Simulation summary

K2Ba6Ge4Te5 (space group C2), (100) surface by r2SCAN+rVV10 -> surface energy σ 0.46 J m⁻²
tetragonal lanthanum ruthenium germanide (LaRuGe) (space group I4/mmm) by r2SCAN meta-GGA -> volume 22.4 Å³/atom
chalcopyrite-ordered InGaAs2 by the study of doping limits (r2SCAN+rVV10, against HSE06's band edges) -> n-type doping limit below the conduction band minimum -0.75 eV
GeSi2Te4S2 (space group I-42d) by r2SCAN meta-GGA -> ΔH_f -0.25 eV atom⁻¹
cubic iron iridium gallium germanide (FeIrGaGe) (space group F-43m), (221)-oriented surface by r2SCAN meta-GGA -> surface energy σ 0.99 J m⁻²
NiCr2Te3 (space group R-3c) by r2SCAN meta-GGA -> maximum local magnetic moment 3.59 Bohr magnetons, μ_0M_s 0.53 T, unsigned degree of spin polarisation at E_F 100 %, ferromagnetic stabilization energy relative to the lowest competing magnetic order 45 meV per magnetic atom
Ni10In2Pb3Sn4Ge10 (space group Amm2) by GGA-PBEsol -> total magnetic moment per atom 0.00 μB per atom
tetragonal Mg2TeSe (space group I-42d) by r2SCAN+rVV10 -> total magnetic moment per atom 0.00 μB per atom
15R-silicon carbide (space group R3m) by G₀W₀@r2SCAN, before the exciton -> one-shot GW bandgap before subtracting the exciton binding energy 3.20 eV
tetragonal Cu2Al intermetallic (space group I4/mmm), (103)-oriented surface by r2SCAN meta-GGA -> surface energy σ 1.59 J m⁻²
Bi2ZnS4 (space group Fd-3m) by r2SCAN meta-GGA -> total magnetic moment per atom 0.00 μB per atom
(NH4)3RbSn4Cl8F4 (space group P1) by HSEsol -> ΔH_f -1.16 eV atom⁻¹
orthorhombic Cs3SbSe4 (space group Pnma) by HSE06+D3 -> volume 37.9 Å³/atom
trigonal magnesium titanium tantalum nitride (MgTiTa2N4) (space group P-3m1), (10-10)-oriented surface by r2SCAN meta-GGA -> WF 3.57 eV
tetragonal BaIr4Al4 intermetallic (space group P4/nmm) by r2SCAN+rVV10 -> ⟨γ⟩_Wulff 0.72 J m⁻², Wulff area fraction of the main facet family 75 %, flatness of the Wulff construction 5.85, Wulff shape elongation 1, sphericity of the Wulff shape 0.57, 5 nm particle formation energy -0.708 eV atom⁻¹
Sc2NiGa2 (space group Amm2), (113) surface, no spin by r2SCAN meta-GGA -> surface energy σ 1.38 J m⁻²
Rb2Cd2BrCl5 (space group Pmc21), (211) surface by r2SCAN+rVV10 -> surface energy σ 0.39 J m⁻²
hexagonal nickel iridium antimonide (NiIrSb) (space group P63/mmc), (10-13)-oriented surface, no spin by r2SCAN meta-GGA -> surface energy σ 0.44 J m⁻²
monoclinic VO(SeO3)F (space group P21) by r2SCAN+rVV10 -> crystallographic density D_x 3.87 g cm⁻³, E_hull (compound itself excluded from the hull) 43 meV atom⁻¹, cohesive energy per atom 4.66 eV atom⁻¹
monoclinic HgCd5Te2Se4 (space group C2) by r2SCAN+rVV10 -> volume 30.4 Å³/atom
monoclinic manganese germanide (Mn6Ge) (space group P21/m) by r2SCAN meta-GGA -> volume 14.6 Å³/atom
MgCd2Te3 (space group Imm2), In on Cd's site by r2SCAN, against HSE06's band edges -> dopant donor ionisation energy from the conduction-band edge 0.40 eV, ionization energy of the deepest defect level, measured from the nearer band edge 0.40 eV
rhombohedral Hf3C2Te2 (space group R-3m) by r2SCAN+D4 -> total magnetic moment per atom 0.00 μB per atom
trigonal vanadium beryllium carbide (VBe2C2) (space group P-3m1) by r2SCAN meta-GGA -> maximum local magnetic moment 0.50 Bohr magnetons, μ_0M_s 0.00 T, unsigned degree of spin polarisation at E_F 0.00 %, ferromagnetic stabilization energy relative to the lowest competing magnetic order -6.5 meV per magnetic atom